Calculated properties

* a-HfO<sub>2</sub> with an OH site density of 6.7 sites/nm², reaction HfCl4 → HfCl3* + Cl* at a full inhibitor layer of octylphosphonic acid (bound by OctPO3H2 + OH* → PC8H17O3* + H* + H2O; 5.0 per nm²), in-plane cell area 1.19 nm²: HSE06-D3(BJ)//r2SCAN+rVV10 (remark: not checked against measurements; from a constrained structure, not a true saddle; one patch of a glass that a learned potential made; the reference layer relaxed to a lower form) apparent activation energy relative to the separated reactants 2.81 eV, ΔE‡ (from the adsorbed state) 3.23 eV, shift of the transition-state energy by the inhibitor, inhibited less uninhibited surface, each at its best site 5.18 eV
* TiN(111) surface with 1 ML of NH at the lattice positions of the next N layer, reaction N-H* + Hf(OtBu)4 → N-Hf(OtBu)3* + tBuOH (Hf(OtBu)4 = tetrakis(tert-butoxo)hafnium), in-plane cell area 1.47 nm²: optB88-vdW//r2SCAN+rVV10 (remark: not checked against measurements; the gaseous product is hardly bound there) ΔE<sub>r</sub> for forming the adsorbed products from the non-interacting reactants -0.83 eV